First-principles data

Task: estimate the r2SCAN+rVV10 result for SrMg$_{5}$Si$_{2}$ (Immm, no. 71).
Answer: B$_{0}$ 48 GPa

Task: estimate the r2SCAN meta-GGA result for a (10-12) slab of Hf$_{2}$Rh$_{3}$Cd (P-3m1, no. 164).
Answer: surface energy σ 1.7 J m-2

Q: What does HSE06 hybrid DFT give for Ca$_{7}$ZnGe$_{16}$O$_{40}$ (P1, no. 1)?
A: The formation energy per atom is -2.1 eV/atom.

Task: estimate the r2SCAN meta-GGA result for Sr$_{5}$Ag$_{2}$O$_{8}$ (I4/mmm, no. 139).
Answer: formation energy per atom -2.1 eV/atom

Task: estimate the HSE06 hybrid DFT result for Na$_{4}$P$_{2}$S$_{6}$ (C2/m, no. 12).
Answer: calculated E$_{g}$ (direct) 4.20 eV

Task: estimate the r2SCAN, an upper bound result for Ba$_{2}$Bi$_{2}$O$_{5}$ (P2$_{1}$/c, no. 14).
Answer: polar well depth 0.0 meV/atom and polarization switching barrier 0.0 meV/atom

Task: estimate the r2SCAN meta-GGA result for LaY$_{3}$Mn$_{4}$Si$_{4}$ (P4mm, no. 99).
Answer: B$_{0}$ 79 GPa

Task: estimate the r2SCAN meta-GGA result for the (10-11) surface of Ta2V3Os (P63/mmc).
Answer: surface energy σ 3.3 J m-2